Calculated properties

Within harmonic transition-state theory on r2SCAN+rVV10//rev-vdW-DF2, the dissociation step *Zn(C2H5)2 → *Zn(C2H5) + *C2H5 on Zn/Ru(0001) with 15.7 Zn atoms per nm² already on the surface (cell cross-section 1.02 nm^2) (remark: the same calculation in rev-vdW-DF2 missed its lab check on clean surfaces' barriers; may be too fast, as any rise to the separated fragments isn't counted) is found to have a base-10 logarithm of the forward reaction rate constant in s⁻¹ at 200 °C of 11.6, a base-10 logarithm of the forward reaction rate constant in s⁻¹ at 300 °C of 11.6, a base-10 logarithm of the forward reaction rate constant in s⁻¹ at 400 °C of 11.7 and a log10 of the reactive uptake coefficient per gas-surface collision at T = 300 °C of 0.0.